Simulation summary

orthorhombic NaGe6 in Cmcm
functional: r2SCAN
mean density of states in a window of roughly ±0.4 eV centred on E_F: 0.276 states/eV per atom
G_Hill: 22.56 GPa
Hill-averaged Young's modulus: 59.44 GPa
ω_max(Γ) of the simulation cell: 267.1 cm⁻¹
Hill-averaged Poisson ratio: 0.317
polycrystalline P-wave velocity: 4.152 km/s

monoclinic Cu2Ti3O8 in C2/m, substitutional Sb on the Ti site (SbTi) (site 1 of 2), sublattice concentration 1/6
functional: B3LYP
remark: not the ground state
theoretical largest E_g near the Fermi energy: 2.075 eV
theoretical occupied-unoccupied gap: 0.000 eV
total spin magnetic moment of the cell: 3 μ_B
largest atomic spin magnetic moment: 0.654 μ_B

2H-NbS2 in P63/mmc, Gd substituting for Nb, 1 in 8
functional: r2SCAN+D3(BJ)
remark: doubtful
total spin magnetic moment of the cell: 4.178 μ_B

cubic HfFe4Pt in F-43m
functional: WC
mean density of states in a window of roughly ±0.4 eV centred on E_F: 0.928 states/eV per atom
spin polarisation near the Fermi level: -27.60 %
largest atomic spin magnetic moment: 2.022 μ_B

IrPd2Sn4, (10-11) surface slab, ~11 Å thick, indexed on the ordered crystal's axes
functional: PBEsol
a: 4.193 Å
unit cell dimension b: 19.11 Å
mean NN distance: 2.662 Å
out-of-plane distance between the outermost atoms: 9.148 Å

hexagonal Zr2Ru12Si7 in P-6, substitutional Na on the Zr site (NaZr) (18-fold site), sublattice concentration 1/4
functional: HSE06
remark: doubtful: the cell isn't fully relaxed
mean density of states in a window of roughly ±0.4 eV centred on E_F: 0.294 states/eV per atom

orthorhombic ZnAlGaSe2S2 in P222
functional: PBEsol
atomic volume: 21.7 Å³ per atom

Zr2Nb3Fe in R-3m
functional: PBEsol
bulk modulus: 161 GPa

triclinic Zn4AlIn3N4O4 in P1
functional: HSE06
median energy of optical transitions: 7.844 eV

(1 0 0)-oriented tetragonal Ir3Ni surface in I4/mmm, slab thickness = 7.5 Å
functional: MACE-MPA-0 (machine-learned potential)
surface energy γ: 2.58 J/m2

(0 1 0)-oriented orthorhombic Mg2ZnO3 surface in Cmmm, slab thickness = 6.4 Å
functional: r2SCAN
ionisation energy: 4.52 eV

hexagonal La3MnGaSe7 in P63, substitutional Cl on the Se site (ClSe) (site 2 of 3), sublattice concentration 1/28
functional: PET-OMat-S (machine-learned potential)
remark: not the ground state
substitutional energy: -0.81 eV

Cd6S5Se in P1
functional: HSE06
theoretical largest E_g near the Fermi energy: 1.972 eV
theoretical occupied-unoccupied gap: 1.972 eV

Ga2B3N5 in Cm
functional: r2SCAN+rVV10
theoretical largest E_g near the Fermi energy: 3.409 eV
theoretical occupied-unoccupied gap: 3.409 eV

(0 0 1)-oriented tetragonal K2CdSnS4 surface in I-42m, slab thickness = 10.1 Å
functional: PBEsol
ionisation energy: 5.79 eV

(1 0 0)-oriented tetragonal CdHg2Zn2Se5 surface in I-4m2, slab thickness = 4.2 Å
functional: LDA
ionisation energy: 5.55 eV

(10-11)-oriented rhombohedral W7Cr6 surface in R-3m, slab thickness = 8.2 Å
functional: HSE06
remark: doubtful: it includes the strain energy of another functional's geometry
surface energy γ: 3.52 J/m2

CaNiSi2 in Cmcm
functional: PBEsol
atomic volume: 16.4 Å³ per atom

tetragonal CaCu4Zn4 in I4/m
functional: HSE06
remark: doubtful: it includes the strain energy of another functional's geometry
formation energy: -0.07 eV atom⁻¹

orthorhombic ordered GeSe0.5Te0.5 in Pmc21
functional: rev-vdW-DF2
remark: without LO-TO splitting
highest phonon wavenumber at q = 0 (without LO–TO splitting): 205 cm⁻¹

β-cristobalite SiO2 in I-42d, neutral O vacancy, 24-atom cell
functional: r2SCAN
theoretical largest E_g near the Fermi energy: 6.041 eV
theoretical occupied-unoccupied gap: 6.041 eV
experiment: undoped SiO2 (phase not stated): band gap = 9.0 eV (300 K)

rhombohedral TaRuCu3Pt in R3m
functional: MACE-MPA-0 (machine-learned potential)
bulk modulus: 197 GPa

(1 1 0)-oriented orthorhombic Sr2OTe surface in Cmcm, slab thickness = 12.2 Å
functional: MS-B86bl
ionisation energy: 4.26 eV

tetragonal ordered Ta2W2.5Mo0.5 in P4/mmm, substitutional Zr on the Ta site (ZrTa) (site 1 of 2), sublattice concentration 1/16
functional: r2SCAN
substitutional energy: 0.98 eV

tetragonal HfTiIr4Zn2 in P4/mmm, substitutional Zr on the Ti site (ZrTi), sublattice concentration 1/4
functional: r2SCAN+rVV10
remark: doubtful: the average over energy may be far from the value at the Fermi level itself, and can even change the other way
mean density of states in a window of roughly ±0.4 eV centred on E_F: 0.168 states/eV per atom

rhombohedral La4Ni3Pb4 in R3, neutral Ni-on-Pb antisite (NiPb) (7-fold site), pure-element reservoirs, 33-atom supercell
functional: MACE-MPA-0 (machine-learned potential)
formation energy: -0.63 eV

orthorhombic Cs2MgSi in Cmcm
functional: PBEsol+D3
formation energy: 0.02 eV atom⁻¹

monoclinic AlGa4NP4 in Cm
functional: r2SCAN
crystal density: 4.056 g/cm3
mean NN distance: 2.190 Å
a: 19.39 Å
unit cell dimension b: 3.729 Å
lattice constant c: 5.213 Å
interaxial angle β in the conventional cell: 105.4 °

tetragonal La2GeMoO8 in I-4, neutral La vacancy (VLa) (site 2 of 2), 24 atoms/cell
functional: r2SCAN
avg. 1NN radial relaxation around the defect (+ outward, − inward): 0.166 Å
largest displacement of a host atom: 0.454 Å

monoclinic Bi3Sb3Se2Te7 in Cm, substitutional As on the Se site (AsSe) (next to 1 Bi and 2 Sb), sublattice concentration 1/6
functional: LDA
remark: doubtful: it includes the strain energy of another functional's geometry
substitutional energy: 0.79 eV

trigonal YAgS2 in P3m1, substitutional Zn on the Ag site (ZnAg), sublattice concentration 1/9
functional: LDA
remark: doubtful: it includes the strain energy of another functional's geometry
substitutional energy: 0.31 eV

monoclinic Mg2Cr2O7 in C2/m
functional: HSEsol
net magnetic moment μ: 0.18 μB/atom